HSE06 run on F_O in the TiN(001)–m-HfO₂(010)–TiN(001) capacitor stack, 4.4 Å from the electrode's outer plane at interface 1, in the monoclinic HfO2, at a site bonded to 3 Hf, 9.4×10¹³ per cm² (remark: one site in one model; includes another atom's leaving its site; includes a wider rearrangement of the stack; not checked against measurements) finished: E_f(EF,electrode) relative to molecular F₂ and molecular O₂ = -1.93 eV
LAK run on H_O in orthorhombic Hf₀.₅Zr₀.₅O₂ between TiN(111) electrodes with 5.6 extra O per nm², 1.2 Å from the electrode's outer plane at interface 2, at a site bonded to 3 Ti + 1 Zr, 6.3×10¹³ per cm² (remark: one site in one model; not checked against measurements) finished: E_f(EF,electrode) relative to molecular H₂ and molecular O₂ = 5.29 eV
LAK run on an O vacancy in a stack of amorphous SiO2 between Pt(111) electrodes, 10.5 Å from the electrode's outer plane at interface 2, in the amorphous SiO2, at a site bonded to 2 Si, 9.9×10¹³ per cm² (remark: one site in one model; run without spin; not checked against measurements) finished: defect formation energy, EF set by the metal electrode, μ from the total energy of the O₂ molecule = 5.69 eV, E_scav(O), this site → interstitial in the electrode interior (negative = exothermic) = 6.24 eV, segregation energy of this site's O to the nearer interface (negative = segregation favored) = 4.55 eV
r²SCAN run on O_i defect in a TiN(001)/a-Ta₂O₅/TiN(001) capacitor stack with an added O areal density of 5.2 nm⁻², 1.8 Å from the electrode's outer plane at interface 2, 8.6×10¹³ per cm² (remark: one site in one model; includes another atom's leaving its site; not checked against measurements) finished: defect formation energy, EF set by the metal electrode, μ from the total energy of the O₂ molecule = -2.92 eV
r²SCAN run on Mg on Hf's site in a stack of monoclinic HfO2(001) between Ti3AlC(001) electrodes, 2.9 Å from the electrode's outer plane at interface 1, at a site bonded to 6 O, 7.5×10¹³ per cm² (remark: one site in one model; far spins add noise; not checked against measurements) finished: formation energy at the electrode's Fermi level (against hcp Mg and hcp Hf) = 0.42 eV
HSE06 run on N on O's site in a stack of amorphous Al2O3 between Mo(110) electrodes, 1.1 Å from the electrode's outer plane at interface 1, at a site bonded to 1 Al + 3 Mo, 8.9×10¹³ per cm² (remark: one site in one model; not checked against measurements) finished: E_f(EF,electrode) relative to molecular N₂ and molecular O₂ = 2.51 eV
r²SCAN run on Al on Hf's site in a stack of monoclinic HfO2(010) between Mo(110) electrodes, 10.4 Å from the electrode's outer plane at interface 1, in the monoclinic HfO2, at a site bonded to 7 O, 9.4×10¹³ per cm² (remark: one site in one model; not checked against measurements) finished: formation energy with EF pinned to the electrode's Fermi level, against fcc Al and hcp Hf = 2.30 eV
r²SCAN run on N at an interstitial site in a stack of orthorhombic Hf₀.₅Zr₀.₅O₂ between two W(001) contacts, 1.5 Å from the electrode's outer plane at interface 1, 7.5×10¹³ per cm² (remark: one site in one model; not checked against measurements) finished: defect formation energy, EF set by the metal electrode, μ from the total energy of the N₂ molecule = -2.62 eV
r²SCAN run on an O vacancy in a stack of amorphous Al2O3 between TaN(001) electrodes, 8.8 Å from the electrode's outer plane at interface 2, in the amorphous Al2O3, at a site bonded to 3 Al, 8.0×10¹³ per cm² (remark: one site in one model; includes another atom's leaving its site; includes a wider rearrangement of the stack; not checked against measurements) finished: defect formation energy, EF set by the metal electrode, μ from the total energy of the O₂ molecule = 6.23 eV, segregation energy of this site's O to the nearer interface (negative = segregation favored) = 0.67 eV
r²SCAN run on F interstitial in an electrode/dielectric/electrode stack of (001)-oriented monoclinic HfO₂ between TaC(001), 2.3 Å from the electrode's outer plane at interface 1, 7.5×10¹³ per cm² (remark: one site in one model; not checked against measurements) finished: defect formation energy, EF set by the metal electrode, μ from the total energy of the F₂ molecule = -4.59 eV
r²SCAN run on V_O in Ru(0001)/a-Al₂O₃/Ru(0001), 3.6 Å from the electrode's outer plane at interface 2, in the amorphous Al2O3, at a site bonded to 3 Al, 10.5×10¹³ per cm² (remark: one site in one model; not checked against measurements) finished: defect formation energy, EF set by the metal electrode, μ from the total energy of the O₂ molecule = 6.61 eV, E_scav(O), this site → interstitial in the electrode interior (negative = exothermic) = 7.54 eV, segregation energy of this site's O to the nearer interface (negative = segregation favored) = 3.45 eV
r²SCAN run on O vacancy in an W(110)-electrode stack of amorphous SiO₂ holding 1.8 more O per nm², 3.8 Å from the electrode's outer plane at interface 2, in the amorphous SiO2, at a site bonded to 2 Si, 8.8×10¹³ per cm² (remark: one site in one model; includes a wider rearrangement of the stack; not checked against measurements) finished: defect formation energy, EF set by the metal electrode, μ from the total energy of the O₂ molecule = 5.61 eV, E_scav(O), this site → interstitial in the electrode interior (negative = exothermic) = 6.02 eV, segregation energy of this site's O to the nearer interface (negative = segregation favored) = 1.49 eV